First-principles data

cubic indium oxide, F(O)-N(O), charge +1, spin 1/2, about C1 symmetry, nucleus: In with 5 O at 2.13 to 2.26 Å and 1 N at 2.20 Å, 2.2 Å from the atom with the most spin | HSE06 hybrid DFT (remark: the isotropic part lacks core polarization) | smallest-magnitude principal value of the ¹¹⁵In hyperfine tensor: -148 MHz | intermediate-magnitude principal value of the ¹¹⁵In hyperfine tensor: -150 MHz | A(¹¹⁵In) principal value (largest in magnitude): -159 MHz
InGaZnO4 in P2/m, Mg on Zn's site next to interstitial O, Ga and Zn ordered in rows, charge +1, spin 1/2, about Cs symmetry, nucleus: In with 5 O at 2.07 to 2.20 Å, 2.59 Å from the atom with the most spin | HSE06 hybrid DFT (remark: the isotropic part lacks core polarization) | smallest-magnitude principal value of the ¹¹⁵In hyperfine tensor: -12.0 MHz | intermediate-magnitude principal value of the ¹¹⁵In hyperfine tensor: -12.2 MHz | A(¹¹⁵In) principal value (largest in magnitude): -16.8 MHz